DFT results

Cs2HgFBr3 [Immm, no. 71] / DFT (LDA) / hole conductivity effective mass (directional harmonic mean): 0.640 m₀
Na2MoO2Te2 [C2/c, no. 15] / DFT-PBEsol (remark: doubtful) / hole conductivity effective mass (directional harmonic mean): 1.081 m₀
BaSrScSbO6 [F-43m, no. 216] / DFT-PBEsol (remark: doubtful) / hole conductivity effective mass (directional harmonic mean): 1.136 m₀
Mg5S4Te [I-4m2] / DFT-PBEsol / hole conductivity effective mass (directional harmonic mean): 0.609 m₀ / GH: 15.75 GPa / isotropic Young's modulus in the Voigt–Reuss–Hill (VRH) scheme: 42.98 GPa / elastic stiffness constant C11: 82.42 GPa / elastic stiffness constant C12: 32.94 GPa
KLiCdS2 [P3m1, no. 156] / TM / hole conductivity effective mass (directional harmonic mean): 0.740 m₀
KPbIrH6 [F-43m, no. 216] / DFT (LDA) (remark: doubtful) / hole conductivity effective mass (directional harmonic mean): 0.995 m₀
Y2In2Se3S3 [Cm] / BEEF-vdW / hole conductivity effective mass (directional harmonic mean): 0.635 m₀ / ΔE_mix vs. P3m1 YInSe3 and P3m1 YInS3: 4.731 meV atom⁻¹
Ga4SiGeSe2 [I-4, no. 82] / r2SCAN+D3(BJ) / hole conductivity effective mass (directional harmonic mean): 0.179 m₀ / maximum phonon frequency at Γ (simulation cell): 401.0 1/cm / ΔE_mix vs. I-42d Ga2SiSe and I-42d Ga2GeSe: 0.299 meV atom⁻¹
Ga4S4TeSe [Imm2] / vdW-DF3-opt1 (remark: doubtful) / hole conductivity effective mass (directional harmonic mean): 0.582 m₀
Sr2PCl [R-3m, no. 166] / DFT-PBEsol / hole conductivity effective mass (directional harmonic mean): 0.701 m₀ / GH: 20.89 GPa / isotropic Young's modulus in the Voigt–Reuss–Hill (VRH) scheme: 51.98 GPa / elastic stiffness constant C11: 70.54 GPa / elastic stiffness constant C12: 21.46 GPa
AgZn2InS4 [I-42m, no. 121] / DFT-r2SCAN / hole conductivity effective mass (directional harmonic mean): 0.411 m₀
TlVBr6 [C2/m, no. 12] / vdW-DF-cx / hole conductivity effective mass (directional harmonic mean): 0.759 m₀
MgCdI2 [P63/mmc, no. 194] / WC / hole conductivity effective mass (directional harmonic mean): 0.711 m₀
Na2SnGeTe4 [Fmm2, no. 42] / DFT-PBEsol (remark: doubtful: the gap is so narrow that the bands may be inverted) / hole conductivity effective mass (directional harmonic mean): 0.529 m₀
Ga4As2PSb [I-4, no. 82] / AM05 / hole conductivity effective mass (directional harmonic mean): 0.074 m₀ / ΔE_mix vs. I-42m Ga4P3Sb and I-42m Ga4As3Sb: 4.538 meV atom⁻¹
ScInN2 [Cm] / HISS (remark: doubtful) / hole conductivity effective mass (directional harmonic mean): 0.753 m₀